monoclinic VO₂ (P2₁/c) by r2SCAN+U fit to orders => spin-wave bandwidth (total-energy mapping method) 142 meV, θ_CW (fit to energies of magnetic configurations) 181 K, spin stiffness D (fit to magnetic orderings) 189 meV Å² [observed: Curie-Weiss temperature -720 K]
monoclinic NaLuSi₂O₆ (C2/c) by DFT-r2SCAN => crystallographic density D_x 4.77 g cm⁻³, energy relative to competing phases -3 meV per atom, cohesive energy (E_coh) 6.33 eV per atom
V6SiP (Pm-3) by DFT-PBE => average volume per atom 12.7 A^3/atom
rhombohedral AgCuF₆ (R3̄) by DFT-PBE => maximum on-site magnetic moment 0.67 μB, net magnetization 0.00 T, energy advantage of parallel spin alignment over the best alternative arrangement -35 meV per magnetic atom
hexagonal TaVN₂ (P6̄m2) by DFT-r2SCAN => average volume per atom 9.7 A^3/atom
orthorhombic MgPH₂Br (I2₁2₁2₁) by G₀W₀@r2SCAN => theoretical direct–fundamental quasiparticle gap difference (G₀W₀, electron–hole interaction neglected) 0.03 eV
Cu3TaTe4 (P-43m) by r2SCAN+rVV10 => net magnetization 0.00 Bohr magnetons per atom
Ca2ZrCu4 (R-3m) by isotropic Eliashberg theory in PBEsol => superconducting T_c within the isotropic approximation to Eliashberg theory 0.4 K
tetragonal FeIBrF (P4̄m2) by r2SCAN+rVV10 => average volume per atom 24.3 A^3/atom
triclinic PCl₄ (P1) by r2SCAN+D4 => net magnetization 0.00 Bohr magnetons per atom
monoclinic Mg₂Hf₅S₈ (P2/m) by DFT-r2SCAN => net magnetization 0.00 Bohr magnetons per atom
tetragonal AgAlCl₄ (P4̄2c) by DFT-HSE06 => average volume per atom 32.3 A^3/atom